Simulation summary

[PBEsol] WCo (R-3m), (10-10)-oriented surface, film thickness 6.2 Å: density of electronic states g(E) within roughly 0.2 eV on either side of the Fermi level = 1.296 states/eV per atom, largest single-site spin moment (m_max) = 0.747 μ_B
[LDA] MgMo4Ir5 (P4/mmm): density of electronic states g(E) within roughly 0.2 eV on either side of the Fermi level = 0.545 states/eV per atom
[r2SCAN+SOC] Mg3RuPd2Sn3 (P-62m), (10-10)-oriented surface, film thickness 13.1 Å: density of electronic states g(E) within roughly 0.2 eV on either side of the Fermi level = 0.528 states/eV per atom
[PBEsol+SOC] Cu2FeSnS4 (I-42m) (remark: not the ground state): density of electronic states g(E) within roughly 0.2 eV on either side of the Fermi level = 0.408 states/eV per atom, largest single-site spin moment (m_max) = 2.953 μ_B, maximum magnitude of the site-projected orbital moment = 0.049 μ_B
[PBEsol] Sc5IrIn4 (P4/mmm) (remark: doubtful: the k-mesh, or the interpolation on it, may be too coarse): density of electronic states g(E) within roughly 0.2 eV on either side of the Fermi level = 0.635 states/eV per atom
[r²SCAN] ordered In0.25Ga0.75As0.25Sb0.75 (R3m): density of electronic states g(E) within roughly 0.2 eV on either side of the Fermi level = 0.042 states/eV per atom
[rev-vdW-DF2] Sr2Ir (Fm-3m), (110) surface, 7.6 Å film: density of electronic states g(E) within roughly 0.2 eV on either side of the Fermi level = 0.847 states/eV per atom
[r2SCAN+SOC] Pd2Ag2Al (I4/mmm): density of electronic states g(E) within roughly 0.2 eV on either side of the Fermi level = 0.251 states/eV per atom
[r2SCAN+rVV10] Ni3Ag3Sn2 (R-3m), (11-20) surface, 8.7 Å film: density of electronic states g(E) within roughly 0.2 eV on either side of the Fermi level = 0.479 states/eV per atom
[HSE12] Ti2Fe (I4/mmm), (110)-oriented surface, film thickness 10.4 Å: density of electronic states g(E) within roughly 0.2 eV on either side of the Fermi level = 0.325 states/eV per atom
[HSE12s+SOC] ordered IrIn0.5Ga0.5 (P4/mmm): density of electronic states g(E) within roughly 0.2 eV on either side of the Fermi level = 0.254 states/eV per atom, Fermi-surface average of v_F = 8.502 10⁵ m/s
[BEEF-vdW] tetraberyllium boride (Be4B) (P4/nmm), (100)-oriented surface, film thickness 6.7 Å: density of electronic states g(E) within roughly 0.2 eV on either side of the Fermi level = 0.188 states/eV per atom
[LDA (VWN)] YZrAs, (100) film, thickness t ≈ 8 Å (ordered-cell indices): density of electronic states g(E) within roughly 0.2 eV on either side of the Fermi level = 1.224 states/eV per atom
[PBEsol] L21 MnPd2In, (110)-oriented surface, film thickness 4.5 Å (remark: doubtful): density of electronic states g(E) within roughly 0.2 eV on either side of the Fermi level = 0.546 states/eV per atom
[r²SCAN] MnSeF (P3m1), sheet, 4L: density of electronic states g(E) within roughly 0.2 eV on either side of the Fermi level = 0.319 states/eV per atom, spin polarization P close to the Fermi level = 99.99 %, largest single-site spin moment (m_max) = 4.011 μ_B
[r²SCAN] HfRh3Ge2 (P63/mmc), (10-10)-oriented surface, film thickness 7.3 Å: density of electronic states g(E) within roughly 0.2 eV on either side of the Fermi level = 0.553 states/eV per atom
[r²SCAN] Pd3S (Cmcm), (100)-oriented surface, film thickness 14.6 Å: density of electronic states g(E) within roughly 0.2 eV on either side of the Fermi level = 0.426 states/eV per atom
[r²SCAN] Nb6VPt (I4/mmm), (100)-oriented surface, film thickness 9.1 Å: density of electronic states g(E) within roughly 0.2 eV on either side of the Fermi level = 0.966 states/eV per atom
[HSE06] CrIr4, (110) film, film thickness ~8 Å, {210}-oriented with respect to the parent cubic axes, Au in place of the outermost Ir: density of electronic states g(E) within roughly 0.2 eV on either side of the Fermi level = 0.492 states/eV per atom, spin polarization P close to the Fermi level = 26.35 %, largest single-site spin moment (m_max) = 3.249 μ_B
[HSE06] MgHf2Ni2 (P4/mbm): density of electronic states g(E) within roughly 0.2 eV on either side of the Fermi level = 0.488 states/eV per atom
[BEEF-vdW] Zr3IrGa5 (P-62m), (10-10)-oriented surface, film thickness 17.2 Å: density of electronic states g(E) within roughly 0.2 eV on either side of the Fermi level = 0.352 states/eV per atom
[r²SCAN] TaPd (P4/nmm), (100)-oriented surface, film thickness 9.8 Å: density of electronic states g(E) within roughly 0.2 eV on either side of the Fermi level = 0.947 states/eV per atom
[HSE06] Ag2Al (C2/c), (001)-oriented surface, film thickness 9.2 Å: density of electronic states g(E) within roughly 0.2 eV on either side of the Fermi level = 0.310 states/eV per atom
[HSE06] MoCoGa (I4mm): density of electronic states g(E) within roughly 0.2 eV on either side of the Fermi level = 0.504 states/eV per atom, spin polarization P close to the Fermi level = -55.37 %, largest single-site spin moment (m_max) = 1.652 μ_B
[HSE06] HfTaNb (P3m1), (11-20)-oriented surface, film thickness 4.7 Å: density of electronic states g(E) within roughly 0.2 eV on either side of the Fermi level = 0.930 states/eV per atom
[HSE06] Rh4Pd (Immm), (001)-oriented surface, film thickness 20.2 Å: density of electronic states g(E) within roughly 0.2 eV on either side of the Fermi level = 1.075 states/eV per atom
[HSE06] Au3Cu2 (Immm), (001)-oriented surface, film thickness 7.5 Å: density of electronic states g(E) within roughly 0.2 eV on either side of the Fermi level = 0.210 states/eV per atom
[r2SCAN+rVV10] Hf3Au5 (P4/mmm), (110)-oriented surface, film thickness 12.4 Å: density of electronic states g(E) within roughly 0.2 eV on either side of the Fermi level = 0.500 states/eV per atom
[HSE06] Pd8AgZn2, (010) film, about 10 Å thick (on the ordered crystal's own axes), with Au for the outermost Pd (remark: doubtful): density of electronic states g(E) within roughly 0.2 eV on either side of the Fermi level = 0.373 states/eV per atom
[LDA] MgPtCuIn (F-43m): density of electronic states g(E) within roughly 0.2 eV on either side of the Fermi level = 0.295 states/eV per atom, Fermi-surface average of v_F = 11.27 10⁵ m/s
[r²SCAN] La4InTe3 (I4/mmm), (100)-oriented surface, film thickness 12.8 Å: density of electronic states g(E) within roughly 0.2 eV on either side of the Fermi level = 0.411 states/eV per atom
[r2SCAN+SOC] SrPtZn (P4/nmm): density of electronic states g(E) within roughly 0.2 eV on either side of the Fermi level = 0.311 states/eV per atom